{"compound": "amorphous In-Ga-Zn-O (In:Ga:Zn = 5:1:3)", "system": "In atom (with a share of the trapped electrons; neighbours O at 2.16, 2.21, 2.33, 2.34 and 2.46 Å; nearest metal In at 2.84 Å; 3.48 Å from the defect) at interstitial H (charge -1; as a hydroxyl; nearest metals Zn at 2.5 Å, Zn at 2.6 Å, Zn at 2.6 Å, In at 2.9 Å and In at 2.9 Å)", "method": "HSE06 ΔSCF on r²SCAN geometries", "remark": "not checked against measurements; a learned potential made the glass; metals trap two of the electrons, and in HSE06 such forms are almost never as stable as charge +1; includes a lasting rearrangement of the glass; without the cell's charged background, about 0.2 eV higher per unit of positive charge", "XPS chemical shift ΔEb of the In 3d level relative to its mean in the defect-free film [eV]": -0.12}
{"compound": "N_O in amorphous In-Ga-Zn-O (In:Ga:Zn = 1:1:2)", "system": "at an O site originally bonded to In at 2.04 Å, Zn at 2.07 Å, Zn at 2.10 Å, In at 2.17 Å, Fermi level at the conduction band minimum, against ½N2 and ½O2", "method": "DD-PBE0", "remark": "a learned potential made the glass; not checked against measurements, and a related check on crystals missed; one site in one model", "formation energy of the defect in the +1 charge state [eV]": 5.69, "formation energy of the defect in the -1 charge state [eV]": 3.19}
{"compound": "wz-ZnO", "system": "-2% biaxial strain in the (0001) plane of the film", "method": "r²SCAN+rVV10", "average Born effective charge of Zn perpendicular to the c axis [e]": 2.06, "average Born effective charge of Zn along the c axis [e]": 2.16, "average Born effective charge of O perpendicular to the c axis [e]": -2.06, "average Born effective charge of O along the c axis [e]": -2.16}
{"compound": "AlI₃(ads) → AlI₂(ads) + I(ads) on CoAl(110) with mixed Al/Co termination", "method": "rev-vdW-DF2", "remark": "this method missed its lab check; it probably has a faster way to split", "apparent activation energy relative to the gas-phase reactant [eV]": -3.43}
{"compound": "one Cu atom filling a single Si vacancy in the uppermost plane of the Co/Si-terminated CoSi (100) facet", "method": "BEEF-vdW on rescaled rev-vdW-DF2 geometries", "remark": "the same calculation in rev-vdW-DF2 missed its lab check on pure metals; the clean slab may be magnetic", "ΔE_sub (Cu from Cu(s), Si to Si(s)) [eV]": 1.55}
{"compound": "first transition state in the aqueous cleavage of the B-O bond of B(OH)F-OSi(OH)3 (a cluster model of borosilicate glass) by H3PO4", "system": "3 further explicit waters, etchant at 1 mol/L, associative path; at this point: B-O forms and 2 H transfers", "method": "B3LYP-D4/C-PCM", "distance between the central B and the leaving O [Å]": 1.382, "magnitude of the imaginary vibrational frequency [cm^-1]": 105, "bond-forming B–O distance [Å]": 2.104, "∠(forming bond, bond to LG) [degrees]": 98}
{"compound": "NiAs-type RhTe", "method": "r²SCAN + Boltzmann transport", "remark": "this method missed its lab check", "a-axis electron mean free path at 295 K, ρλ/ρph [nm]": 4.58, "electron mean free path λ along c at 295 K, from the ρλ product and the phonon-limited resistivity [nm]": 3.67, "a-axis electron mean free path at 295 K (current-weighted average) [nm]": 4.79, "c-axis electron mean free path at 295 K (current-weighted average) [nm]": 4.34}
{"compound": "c-BN", "system": "vacancy on the N sublattice adjacent to a vacancy on the B sublattice, spin-1/2 center with charge -1, near-Cs symmetry", "method": "HSE", "spin population summed over all B atoms [electrons]": -0.01, "spin population summed over all N atoms [electrons]": 1.01}
{"compound": "free-standing (010) nanosheet of β-Ga₂O₃ (C2/m) containing 10 layers of cations", "system": "top and bottom surfaces each with 3 HCl added per 69 Å², Miller indices of the 12.2 × 3.0 × 5.8 Å cell", "method": "LDA on r²SCAN+rVV10 geometries", "remark": "not checked against measurements; sensitive to the arrangement of H", "abs. face-to-face vacuum-level offset [eV]": 0.37}
{"compound": "4H-SiC", "space_group": "P63mc", "system": "Co on C's site, 4H polytype, quasi-cubic (k) C site, charge +1, Co relaxed off the site, like an interstitial beside a vacancy, no free-carrier scattering, 1e20 defects/cm³, averaged over directions", "method": "r²SCAN + T-matrix and Boltzmann transport", "remark": "this method missed its lab check on dopants that give free carriers; the defect's scattering is probably a little low", "κph at 300 K for a 20 nm phonon-boundary scattering length [W/m·K]": 22.3, "κph at 300 K for a 100 nm phonon-boundary scattering length [W/m·K]": 42.2, "κph at 300 K for a 1000 nm phonon-boundary scattering length [W/m·K]": 65.5}
{"compound": "gaseous CoOF2⁻", "system": "quintet, anion of: difluorooxocobalt", "method": "ωB97X-D3(BJ)", "distance between Co and O [Å]": 1.652, "central atom–ligand distance d(Co–F) [Å]": 1.841, "F–Co–F angle [degrees]": 112, "angle F-Co-O [degrees]": 124}
{"compound": "bare W(110) surface", "system": "reaction Mo(CO)6 → Mo(CO)5* + CO* at a full inhibitor layer of 2,2,6,6-tetramethyl-3,5-heptanedione (enol) (bound by Hthd → C11H19O2* + ½ H2; 1.3 per nm²), less one molecule per cell,, 1.48 nm² periodic slab, gas held at 10 Pa", "method": "transition-state theory on optB88-vdW//r²SCAN+rVV10", "remark": "not checked against measurements; an upper limit; with estimated vibrations", "log10(net TOF / s⁻¹) at 150 °C, without competing reactions": 4.2, "log10(net TOF / s⁻¹) at 250 °C, without competing reactions": 4.2, "log10(net TOF / s⁻¹) at 350 °C, without competing reactions": 4.1}
{"compound": "loss of Br⁻ from MoCl₂Br on gas-phase electron attachment to leave neutral MoCl₂", "method": "PBE0-D3(BJ)//ωB97X-D3(BJ)", "remark": "not checked against measurements", "thermochemical onset at 0 K [eV]": 0.09}
{"compound": "CH₃NH₂* dissociation into CH₃* and NH₂* on Ru(101̄1)", "method": "RPBE//rev-vdW-DF2", "transition-state energy relative to the adsorbed reactant [eV]": 1.83, "apparent activation energy relative to the gas-phase reactant [eV]": 1.09}
{"compound": "Mo(NH₂)I₂_ads → MoI₂_ads + NH₂_ads on Mo₂N(001) (β phase, Mo/N surface termination)", "method": "r²SCAN+rVV10//rev-vdW-DF2", "remark": "the same calculation in rev-vdW-DF2 missed its lab check; the program warned about an electronic state; the barrier may be far too high, as the path may not begin at the reactant's lowest pose", "transition-state energy relative to the adsorbed reactant [eV]": 0.86}
{"compound": "amorphous In-Ga mixed oxide with a molar In-to-Ga ratio of 1:1", "system": "In atom (bonded to 6 O; 3.73 Å from the defect) at an O vacancy holding one H (charge -1; as H on metal; the missing O was bonded to 2 In and 1 Ga; nearest metals In at 1.8 Å, In at 2.1 Å, Ga at 2.1 Å, In at 3.7 Å and Ga at 3.7 Å)", "method": "r²SCAN", "remark": "not checked against measurements; a learned potential made the glass; metals trap two of the electrons, and in HSE06 such forms are almost never as stable as charge +1; without the cell's charged background, about 0.2 eV higher per unit of positive charge; with the core hole its sign may differ", "initial-state ΔBE(In 1s) vs. the In mean in the defect-free film [eV]": 0.39, "initial-state In 1s core-level binding energy shift relative to the same atom in the defect-free structure [eV]": -0.17}
{"compound": "Ga/Ta co-substituted anatase TiO₂ with 1 Ga and 1 Ta on the Ti sublattice per 8 f.u.", "system": "lowest-energy configuration found, relaxed to zero stress, space group P4̄2m, parent anatase axes with a ≤ b, single domain at 0 K and constant strain", "method": "LDA", "remark": "the same calculation in r2SCAN+rVV10 missed its lab check", "secant permittivity along b between ±1 MV/cm": 42.7, "field-induced polarization along b at 1 MV/cm [μC/cm2]": 3.69, "energy-storage density W at E = 1 MV/cm (E ∥ b) [J/cm³]": 1.84}
{"compound": "gas-phase reaction Al(CH3CH(CH3)O)(CH3)2 + B(OH)(OSiH3)2 → Al(OB(OSiH3)2)(CH3)2 + CH3CH(CH3)OH", "system": "second reactant: a molecular model of boron's hydroxyl; surface modeled: silica", "method": "collision-limit rate theory on ωB97M-V//ωB97X-D3(BJ)", "remark": "not checked against measurements; no saddle was found, and the real rate may be far lower; the pair has a much lower bound form, so the molecule may stay on the site instead; the new group bends back onto the metal, which a surface may not allow", "upper bound on log10(reaction probability per collision) at 200 °C (high-pressure limit)": -0.1, "upper bound on log10(reaction probability per collision) at 300 °C (high-pressure limit)": -0.1, "upper bound on log10(reaction probability per collision) at 400 °C (high-pressure limit)": -0.2}
{"compound": "hydrolytic cleavage of the silicon–nitrogen bond of the SiCN model compound Si(NH₂)₃-N(CH₃)SiH₃ facilitated by aqueous H₃PO₄", "system": "explicit solvation by 3 further H2O, 1 mol dm⁻³ etchant, by an associative mechanism", "method": "ωB97M-V/C-PCM//B3LYP-D4", "remark": "this method missed its lab check; no saddle was found, so a constrained structure stands in for it", "free energy of the Si–O bond-forming transition state TS1 relative to the isolated reactants at 25 °C [kJ/mol]": 18.5, "Gibbs energy of the ninth transition state relative to the separated reactants (Si-N breaks, 25 °C) [kJ/mol]": -3.6}
{"compound": "otherwise H-terminated Si(111)", "system": "reaction SnCl4(g) → SnCl3* + Cl* (dissociative adsorption) at two neighbouring top atoms (bare Si and bare Si), 1.15 nm² surface cell", "method": "r²SCAN+rVV10", "remark": "this method missed its lab check on barriers; no saddle was found", "activation energy from the start of the reaction path [eV]": 0.00}
{"compound": "OH-terminated amorphous SiO₂ (4.1 OH nm⁻²)", "system": "(cyclopentadienyl)tris(dimethylamido)hafnium adsorbed on a full inhibitor layer of 1,3-dimethylimidazol-2-ylidene (bound by IMe + H* → C5H9N2*; 0.7 per nm²), 1.45 nm² supercell", "method": "ωB97M-V//r²SCAN+rVV10", "remark": "not checked against measurements; one patch of a glass that a learned potential made; the slab has a lower form", "molecular ΔE_ads (negative for binding) [eV]": -0.86}
{"compound": "amorphous In-Ga-Zn-O (In:Ga:Zn = 4:2:3)", "system": "In atom (bonded to 5 O; 3.16 Å from the defect) at an O vacancy (charge 0; the missing O was bonded to 1 In, 1 Ga and 1 Zn; nearest metals Ga at 1.5 Å, Zn at 1.6 Å, In at 2.1 Å, In at 3.2 Å and In at 3.4 Å)", "method": "HSE06 on r²SCAN geometries", "remark": "such values missed their lab check, which had only other elements; a learned potential made the glass; the sign means little, as η is near 1", "¹¹⁵In quadrupolar coupling constant C_Q [MHz]": 213}
{"compound": "C15 Al₂Y", "method": "r²SCAN + spin-orbit coupling + Boltzmann transport", "remark": "the same calculation in r2SCAN missed its lab check", "phonon-limited electrical resistivity at 295 K [μΩ-cm]": 28.1, "phonon-limited electrical resistivity at 373 K [μΩ-cm]": 36.1, "phonon-limited electrical resistivity at 673 K [μΩ-cm]": 61.8}
{"compound": "a free-standing (101) film of 5 cation layers cut from tetragonal (P42/nmc) HfO2", "system": "indexed on a 3.6 × 3.6 × 5.2 Å cell, bare", "method": "one-shot HSE06 on r²SCAN+rVV10 orbitals and geometries", "remark": "not checked against measurements; it may have no barrier to the lower form; only metastable; the k-mesh can miss a band edge", "electron affinity measured from the bulk EC to the mean of the two surface vacuum levels [eV]": 2.04}
{"compound": "CH₃N(CH)CH* dissociation into CH₃NCH* and CH* on Ir(111)", "method": "RPBE//rev-vdW-DF2", "remark": "not checked against measurements", "reaction energy for separately adsorbed reactants and products [eV]": -0.48}
{"compound": "elementary step TiHI₃* + H* ⟶ TiI₃* + H₂* on Al-terminated γ-phase TiAl(110)", "method": "harmonic transition-state theory on r²SCAN+rVV10//rev-vdW-DF2", "remark": "the same calculation in rev-vdW-DF2 missed its lab check on barriers; the saddle is only one stage's, and another may be higher; a lower path, on which other bonds change too, may exist; DFT didn't follow the whole path; the slab's lower magnetic state isn't used", "base-10 logarithm of the per-site forward rate constant in s⁻¹ at 200 °C and unit coverages": -1.8, "base-10 logarithm of the per-site forward rate constant in s⁻¹ at 300 °C and unit coverages": 0.9, "base-10 logarithm of the per-site forward rate constant in s⁻¹ at 400 °C and unit coverages": 2.8, "lg(k_rev/s⁻¹) at 300 °C, site-normalised, unit coverages": 7.1}
{"compound": "unsupported 8-cation-layer (011) slab cleaved from ferroelectric o-ZrO₂ (Pca21)", "system": "top and bottom surfaces each with 1 adsorbed HCl per 38 Å² cell, polar direction c", "method": "LDA on r²SCAN+rVV10 geometries", "remark": "not checked against measurements; includes the effect of the field from its faces' net charge; it may have no barrier to the lower form; only metastable", "surface excess energy per unit area relative to the parent crystal and gaseous HCl at 0 K, averaged over both sides [J m⁻²]": 0.783, "E_rel w.r.t. monoclinic P21/c bulk and HCl(g) at 0 K [meV per cation]": 271.3}
{"compound": "single gas-phase pair of neutral Be and Ga atoms", "system": "lowest electronic state found, head-on collision, vs. center-of-mass energy", "method": "scalar-relativistic CCSD(T)", "remark": "not checked against measurements", "distance of closest approach at 1000 eV [Å]": 0.3023, "distance of closest approach at 3000 eV [Å]": 0.1834}
{"compound": "OH-covered wurtzite CoO(0001) (5.7 bridging OH/nm²) as a model for the native oxide on Co", "system": "reaction BuSH → SBu* + H* (by S-H scission; BuSH = butanethiol), 1.40 nm² periodic slab, gas held at 10 Pa", "method": "transition-state theory on optB88-vdW//r²SCAN+rVV10", "remark": "r2SCAN+rVV10 missed its lab check on sticking probabilities; a lower path may exist; an unconfirmed saddle; includes a rearrangement of the surface; the product can fall back, so it assumes a further step that takes 1 s; this method nearly closes the oxide's gap; with estimated vibrations", "log10(net TOF / s⁻¹) at 150 °C, without competing reactions": 3.5, "log10(net TOF / s⁻¹) at 250 °C, without competing reactions": 1.0, "log10(net TOF / s⁻¹) at 350 °C, without competing reactions": -1.4, "log10(net TOF / s⁻¹) at 450 °C, without competing reactions": -3.1}
{"compound": "gas-phase reaction Si2H6 → SiH3SiH + H2", "method": "PBE0-D3(BJ)", "remark": "not checked against measurements", "ΔrH(298 K) [kJ/mol]": 245.8, "ΔrS at 298 K, 1 bar [J/(mol K)]": 142}
{"compound": "gaseous SiF2(NiPr2)", "system": "name: (diisopropylamido)difluorosilicon", "method": "binary-encounter-Bethe (BEB) theory on Hartree-Fock orbitals with an ωB97M-V threshold", "remark": "not checked against measurements", "Maxwellian electron-impact ionization rate coefficient at Te = 2 eV [m³/s]": 4e-16, "Maxwellian electron-impact ionization rate coefficient at Te = 3 eV [m³/s]": 3e-15, "Maxwellian electron-impact ionization rate coefficient at Te = 5 eV [m³/s]": 2.1e-14, "Maxwellian electron-impact ionization rate coefficient at Te = 10 eV [m³/s]": 1.2e-13}
{"compound": "an isolated pair of neutral Hf and Pb atoms", "system": "lowest electronic state found, head-on collision, by centre-of-mass energy", "method": "scalar-relativistic LDA", "remark": "not checked against measurements; lacks spin-orbit coupling, which matters here", "distance of closest approach at 1 eV [Å]": 2.032, "distance of closest approach at 3 eV [Å]": 1.952, "distance of closest approach at 10 eV [Å]": 1.784, "distance of closest approach at 30 eV [Å]": 1.561, "distance of closest approach at 100 eV [Å]": 1.278}